{"formula": "Y2SiGeO7", "sg": "P21/m", "xc": "SOGGA11", "mean electronic relative permittivity": 3.235, "long-wavelength refractive index (mean over directions)": 1.799}